Simulation summary

MoC [P-6m2], Si migration by the vacancy mechanism, on C's site, paired with a vacancy of C; DFT-r2SCAN (remark: not checked against measurements; activation energies built on it missed their lab check); migration barrier (within the (001) plane): 2.58 eV; upper bound on the migration barrier (in all three dimensions): 5.05 eV; top of the highest hop in which the guest moves (above the lowest guest-vacancy pair): 1.75 eV
CH2OH adsorbed on Ir(111) already carrying 7.8 Cl adatoms per square nanometre, lateral cell area: 1.03 nm²; RPBE//rev-vdW-DF2 (remark: the same calculation in rev-vdW-DF2 missed its lab check on clean surfaces; the layer rearranges into a higher form than its reference, and a lower one may exist; the search may have missed a lower arrangement of the layer); formation energy (against CH4(g), H2O(g) and H2(g)): 2.45 eV; change in adsorption energy from the clean surface (positive if weaker): 0.84 eV
Si(110):H (1 H per top Si), etch step (*Si)(*SiH)2SiBr + HCl(g) → (*Si)(*SiH)SiBrCl + *SiH2 (HCl breaking the Si-Si chain bond), 1.25 nm² slab model; r2SCAN+rVV10 (remark: its k-points omit Γ, so the gap may be too wide); calculated gap of the thin slab with its surface states (before the step): 2.08 eV; calculated gap of the thin slab with its surface states (after the step, with any gaseous product gone): 2.02 eV
a single H adatom on Zn(0001); RPBE (remark: not checked against measurements); adsorption energy from the free atom (negative if bound): -1.697 eV
Ni [Fm-3m], free-standing 1.84 nm thick (110) film, 15 atomic layers; r2SCAN on rescaled PBEsol geometries; density of states at the Fermi level: 1.22 states/(eV atom)
quartz (SiO2) [P3_221], hafnium-hafnium pair (Hf_Si–Hf_Si), charge-state-specific ground-state geometry; DFT-HSE06 (remark: the pair may not be bound; not checked against measurements); transition level above valence band (0/-1): 7.07 eV; pressure coefficient of the transition level's height above the valence band (0/-1): 45 meV/GPa; pressure coefficient of the transition level's depth below the conduction band (0/-1): 61 meV/GPa
NaCl-type GaN with 4.17% Sr and 4.17% Zr substitution on the cation sublattice, fully relaxed Ga44Sr2Zr2N48 supercell, one special quasi-random structure; DFT (LDA) (remark: the same calculation in HSE06 missed its lab check); calculated band gap (counting any defect levels): 0.58 eV
vitreous ZrO2, reaction Zr-O + H2S → Zr-SH + H-O of one molecule with one Zr-O bond, scission of a representative 2.18 Å bond, with 7 O around the attacked zirconium and 3 Zr around the leaving oxygen, whose other bonds lie 102° and 103° from it; r2SCAN+rVV10 (remark: this method missed its lab check on reaction energies; a learned potential made the glass; other bonds change too; the search is unsure in glasses with a metal; the attacked bond doesn't fully break); reaction energy (from the free gas and the empty glass, negative if favourable): 1.68 eV
4H-SiC [P63mc], P on Si's site next to a vacancy of Si, on the hexagonal site of Si and the quasi-cubic site of Si, net spin 3 μB at charge 0 and 2 μB at charge -1, in a metastable form at charge -1; HISS + one-dimensional multiphonon theory with HSE06 coupling (remark: the spin is unsure; from an extrapolated curve; other routes probably dominate; such values missed their lab check badly, and real capture can be far faster); direct multiphonon capture cross-section at 300 K (hole capture at charge -1): 3.4e-24 cm²
bare (110)-oriented molybdenum surface, surface Mo atom (bonded to 10 Mo, and to Cl and W of the adsorbate; 0.1 Å above the adsorbate-free surface's top heavy atom) beside intact adsorbed WOCl4, at a coverage of 0.89/nm²; r2SCAN ΔSCF on r2SCAN+rVV10 geometries (remark: its lab check passed, but had no case like this; partly dissociated, with a bond stretched by over 18%; at best metastable, as a reacted form is lower); core-level Mo 3d5/2 binding energy (from the Fermi level, calibrated to one measured line): 227.69 eV; core-level Mo 3d5/2 binding-energy shift (relative to the substrate's own line): -0.20 eV; initial-state part of the Mo 3d5/2 shift (relative to the substrate's own line): -0.04 eV; final-state (screening) part of the Mo 3d5/2 shift (relative to the substrate's own line): -0.16 eV
amorphous GeS2, reaction S-S + NH3 → S-NH2 + H-S of one molecule with one S-S bond, at one 2.06 Å bond picked as typical, with the attacked S bonded to 1 S and 1 Ge, and the leaving S to 1 S and 1 Ge at an angle of 94° to the bond; transition-state theory on r2SCAN+rVV10 (remark: not checked against measurements; a learned potential made the glass; other bonds change too; the highest of 2 saddles; includes a lasting rearrangement of the glass; no tunnelling or back reaction); log10 of the rate per bond in s⁻¹ (in equilibrium with the gas at 1 bar, 400 °C): -9.1; log10 of the rate per bond in s⁻¹ (in equilibrium with the gas at 1 bar, 900 °C): -2.8
Ru36Mo24N40 in amorphous form, melt-quenched, static structure; LDA + Kubo-Greenwood on PBEsol geometries (remark: the same calculation in r2SCAN missed its lab check on glasses; some light atoms bonded to each other; not fully relaxed; a learned potential made the glass); residual resistivity: 186 μΩ cm
hydroxylated monoclinic HfO2(-111), with 2.3 terminal OH and 2.3 bridging OH per nm², C atom (in C12H30N4W; bonded to 3 H and C; 4.7 Å above the adsorbate-free surface's top heavy atom; one of 3 alike) of reacted W(NtBu)2(NMe2)2 (turned into C12H31N4OW (with OH from the slab, on Hf and O)), coverage 0.57 per nm²; r2SCAN ΔSCF on r2SCAN+rVV10 geometries (remark: its lab check passed, but had no case like this; other products may be lower); core-level C 1s binding energy (from the vacuum level of the adsorbate-free surface, calibrated to one measured line): 290.06 eV
hydroxylated bixbyite Y2O3(111), with 3.1 bridging OH per nm², etch step *Y + *OH + HF(g) + NH3(g) → *Y-F + H2O(g) + NH3(g) (HF turning OH into H2O, with NH3 as the proton's relay), A = 1.94 nm² per surface cell; ωB97M-V//r2SCAN+rVV10 (remark: not checked against measurements); reaction energy (from the separated reactants to the separated products): -0.59 eV
ZrSiO4 [I41/amd], Y on Zr's site next to interstitial H, in its lowest form at each charge; DD-r2SCAN (remark: the pair may not be bound; not checked against measurements); lowest principal value of the elastic dipole (positive if it expands the crystal) (charge -2, Fermi level at the valence band top): 10.7 eV; middle principal value of the elastic dipole (positive if it expands the crystal) (charge -2, Fermi level at the valence band top): 17.5 eV; highest principal value of the elastic dipole (positive if it expands the crystal) (charge -2, Fermi level at the valence band top): 26.1 eV
zinc blende ZnO doped with 16.7% Ca on the cation sites, fully relaxed Zn40Ca8O48 supercell, one special quasi-random structure; DFT (LDA) (remark: not checked against measurements); lattice constant a: 4.581 Å
polar orthorhombic (Pca21) ZrO2 with Ce on 12.5% of the cation sites, (001) film at 0% biaxial strain, one quasi-random Zr28Ce4O64 cell, lowest unconstrained path found for polarization reversal in 32 formula units; r2SCAN+rVV10 (remark: not checked against measurements); switching barrier: 22.7 meV per formula unit
H-covered Si(001)-2×1, reaction GeH3SiH3(g) + H* → SiH3* + GeH4(g) (exchange with a surface group; the molecule's Si atom gives one of its own H atoms to the leaving group, and takes the surface's) at a surface Ge atom next to Si, 2.36 nm² cell; transition-state theory on HSE06-D3(BJ)//r2SCAN+rVV10 (remark: not checked against measurements); log10 of the rate of crossing the barrier in s⁻¹ (from the gas at 1 Torr, per free site, 400 °C): -8.7; log10 of the rate of crossing the barrier in s⁻¹ (from the gas at 1 Torr, per free site, 600 °C): -6.1; log10 of the rate of crossing the barrier in s⁻¹ (from the gas at 1 Torr, per free site, 800 °C): -4.3; log10 of the rate of crossing the barrier in s⁻¹ (from the gas at 1 Torr, per free site, 1000 °C): -3.1; log10 of the rate constant of crossing the barrier in s⁻¹ (from the adsorbed state, 400 °C): -1.5; log10 of the rate constant of crossing the barrier in s⁻¹ (from the adsorbed state, 600 °C): 1.8
amorphous In-Ga oxide (In:Ga = 1:5), O atom (bonded to 3 Ga at 1.85 to 1.94 Å) (the higher in coupling of 2 such), defect-free, quenched sample 5; LAK on r2SCAN geometries (remark: such values missed their lab check; a learned potential made the glass); quadrupole coupling C_Q of ¹⁷O: 6.10 MHz
gas-phase dissociative ionization e⁻ + Zr(OMe)4(NHMe2) → Zr(OMe)4⁺ + HNMe2 + 2 e⁻; B2GP-PLYP-D3(BJ)//ωB97X-D3(BJ) (remark: not checked against measurements); thermochemical threshold energy at 0 K: 9.78 eV
interstitial H near the interface of SiO2 on relaxed Si0.25Ge0.75(001), 1.2 Å into the amorphous SiO2 from interface 2, bonded to 1 Ge at charge +1, bonded to 1 Si at charge -1, Fermi level at the VBM of Si0.25Ge0.75, against H2 molecules; DFT-HSE06 (remark: one site in one model; not checked against measurements); formation energy (charge +1): 1.06 eV
gaseous Rh(cod), name: (1,5-cyclooctadiene)rhodium; binary-encounter-Bethe (BEB) theory on G0W0 levels//ωB97X-D3(BJ) (remark: not checked against measurements); electron-impact ionization rate coefficient (Maxwellian electrons, kT = 2 eV): 2.6e-15 m³/s; electron-impact ionization rate coefficient (Maxwellian electrons, kT = 3 eV): 1.3e-14 m³/s; electron-impact ionization rate coefficient (Maxwellian electrons, kT = 5 eV): 6.2e-14 m³/s; electron-impact ionization rate coefficient (Maxwellian electrons, kT = 10 eV): 2.6e-13 m³/s
β-Si3N4, technetium-on-silicon substitution (Tc_Si), spin-polarized, total moment 2 μB at charge state -5 and 1 μB at charge state -6; DFT-r2SCAN (remark: an unsure charge correction; such barriers missed their lab check, and real ones can be far lower); classical capture barrier from the configuration-coordinate curves (electron capture at charge -5): 0.15 eV; Marcus capture barrier (electron capture at charge -5): 0.15 eV
interstitial oxygen near the interfaces of a HfO2/SiO2 bilayer dielectric on Si(001), d = 0.8 Å into Si from interface 1, upper SiO2/Si(001) face, 2-fold Si coordination for q = 0, 2-fold for q = -2; DFT-HSE06 (remark: one site in one model; its depth differs with its charge; this method missed its lab check); isotropic O-17 hyperfine coupling of the atom with the most spin (charge state -1): -60.8 MHz